Computed values

With r²SCAN+rVV10, we obtain for the reaction O-Sb(OEt)2* + Se(SiMe3)2 → O-Sb(OEt)(Se(SiMe3))* + SiMe3(OEt) (ligand swap with a co-reactant; following O-H* + Sb(OEt)3 → O-Sb(OEt)2* + EtOH; the grafted Sb is bonded to one O of the surface) on α-cristobalite SiO₂(101) terminated by 4.9 non-geminal single silanol groups per nm² (lateral cell area of 1.63 nm²) a transition-state interatomic distance of the Sb–Se bond made in the reaction of 2.82 Å, a transition-state interatomic distance of the Si–O bond made in the reaction of 1.94 Å, a TS bond length of the Se–Si bond that is cleaved of 2.69 Å, a TS bond length of the Sb–O bond that is cleaved of 2.12 Å and a lower bound on the imaginary mode frequency at the first-order saddle point of 83 cm-1.